r²SCAN predicts that rubidium hexafluorohafnate (Rb₂HfF₆) [#164] has a high-frequency dielectric constant of 2.17.
HSE gives MgBeTe2 [I-42d] a high-frequency dielectric constant of 5.95, a frequency of the lowest-lying optic mode at the zone centre of 69 1/cm and a wavenumber of the highest vibrational mode at the Brillouin zone center with TO–LO splitting of 461 1/cm.
r²SCAN gives double perovskite Ba2YBiO6 [Fm-3m] a high-frequency dielectric constant of 4.31, a frequency of the lowest-lying optic mode at the zone centre of -103 1/cm and a wavenumber of the highest vibrational mode at the Brillouin zone center with TO–LO splitting of 719 1/cm.
r²SCAN predicts that K1 Li1 Te1 [#194] has a high-frequency dielectric constant of 4.04.
GGA-PBEsol predicts that lithium hexafluorotantalate (LiTaF₆) [#225] has a high-frequency dielectric constant of 2.05, a frequency of the lowest-lying optic mode at the zone centre of 13 1/cm and a wavenumber of the highest vibrational mode at the Brillouin zone center with TO–LO splitting of 699 1/cm.
r²SCAN gives cubic magnesium hexafluorozirconate a high-frequency dielectric constant of 1.96, a frequency of the lowest-lying optic mode at the zone centre of -18 1/cm and a wavenumber of the highest vibrational mode at the Brillouin zone center with TO–LO splitting of 665 1/cm.
r²SCAN predicts that elpasolite Cs₂KAlF₆ [#225] has a high-frequency dielectric constant of 2.18, a frequency of the lowest-lying optic mode at the zone centre of 73 1/cm and a wavenumber of the highest vibrational mode at the Brillouin zone center with TO–LO splitting of 615 1/cm.
r²SCAN predicts that cesium fluorosilicate (Cs₂SiF₆) [#225] has a high-frequency dielectric constant of 1.97, a frequency of the lowest-lying optic mode at the zone centre of 66 1/cm and a wavenumber of the highest vibrational mode at the Brillouin zone center with TO–LO splitting of 772 1/cm.
r²SCAN predicts that cesium hexafluorohafnate (Cs₂HfF₆) [#164] has a high-frequency dielectric constant of 2.28.
r²SCAN gives double perovskite Ba2YSbO6 [Fm-3m] a high-frequency dielectric constant of 3.95, a frequency of the lowest-lying optic mode at the zone centre of 26 1/cm and a wavenumber of the highest vibrational mode at the Brillouin zone center with TO–LO splitting of 760 1/cm.
r²SCAN predicts that Hg1 Se4 Si1 Tl2 [#121] has a high-frequency dielectric constant of 8.64.
r²SCAN gives Ag1 K1 Te1 [#194] a high-frequency dielectric constant of 6.68.
r²SCAN predicts that Ba2 Bi1 O6 Sc1 [#225] has a high-frequency dielectric constant of 4.64, a frequency of the lowest-lying optic mode at the zone centre of 35 1/cm and a wavenumber of the highest vibrational mode at the Brillouin zone center with TO–LO splitting of 713 1/cm.